DFT results

Formula & Space group & System & Theory & Remark & ⁷³Ge quadrupolar coupling constant [MHz] & net unpaired spin inside the atomic Voronoi polyhedron [electrons] \\
\hline
beta-Si$_{3}$N$_{4}$ & - & substitutional germanium impurity at the silicon site neighboring an interstitial oxygen atom (Ge$_{Si}$–O$_{i}$), charge -1, spin 1/2, about C1 symmetry, nucleus: Ge with 4 N at 1.82 to 1.83 Å, part of the defect, 2.71 Å from the atom with the most spin & DD-PBE0 on HSE06 geometries & this charge is never the stable one & 11.0 & -0.004 \\
alpha-quartz GeO2 & P3121 & vacancy of O next to a vacancy of O, charge +1, spin 1/2, about C1 symmetry, nucleus: Ge with 4 O at 1.70 to 1.92 Å, part of the defect, 4.74 Å from the atom with the most spin & r2SCAN on HSE06 geometries & this charge is never the stable one & -60.8 & 0.001 \\
alpha-quartz SiO$_{2}$ & P3$_{2}$21, no. 154 & substitutional carbon impurity at the silicon site neighboring a substitutional germanium impurity at the silicon site (CSi–GeSi), charge +1, spin 1/2, about C1 symmetry, nucleus: Ge with 4 O at 1.71 to 1.82 Å, part of the defect, 4.14 Å from the atom with the most spin & DD-PBE0 on HSE06 geometries & - & -59.8 & 0.000 \\
wurtzite GaN & - & substitutional germanium impurity at the nitrogen site (GeN), charge 0, spin 1/2, about C1 symmetry, nucleus: Ge with 4 Ga at 2.24 to 2.33 Å, part of the defect and with the most spin & PBEsol on HSE06 geometries & - & -109 & 0.351 \\
sapphire (Al$_{2}$O$_{3}$) & - & substitutional germanium impurity at the aluminum site neighboring a missing aluminum atom (GeAl–VAl), charge -1, spin 1/2, about C1 symmetry, nucleus: Ge with 6 O at 1.84 to 1.95 Å, part of the defect, 5.46 Å from the atom with the most spin & PBEsol on HSE06 geometries & - & -6.98 & 0.000 \\
4H-SiC & - & substitutional germanium impurity at the silicon site neighboring an interstitial hydrogen atom (Ge$_{Si}$–H$_{i}$), 4H polytype, charge 0, spin 1/2, on the quasi-cubic site of Si, about Cs symmetry, nucleus: Ge with 4 C at 1.95 to 1.96 Å, part of the defect, 2.5 Å from the atom with the most spin & r2SCAN on HSE06 geometries & this charge is never the stable one & -2.13 & 0.003 \\